a 6-atom Co cluster on TiN(111), with a full layer of O in the places of the next N, lowest form found, unreacted with the surface by r2SCAN+rVV10 (remark: this method missed its lab check; an idealized termination) => energy released per atom when isolated adatoms aggregate into the cluster (positive if exothermic) 0.29 eV, detachment energy of one atom to an isolated adatom 0.79 eV, cluster binding energy per atom with respect to atoms in vacuum (> 0 if bound) 3.15 eV, splitting energy into 4-atom + 2-atom adsorbed clusters 1.56 eV
3-atom Rh cluster on Si(100)-(2×1):Cl with one Cl on each dimer atom, lowest form found, including any reaction with the surface by rev-vdW-DF2 (remark: the same calculation in r2SCAN+rVV10 missed its lab check; an atom lies within the surface; it reacts with the surface, and a lower structure may well be missing) => energy released per atom when isolated adatoms aggregate into the cluster (positive if exothermic) 0.58 eV, energy per atom relative to the bulk metal 0.33 eV, cluster binding energy per atom with respect to atoms in vacuum (> 0 if bound) 5.79 eV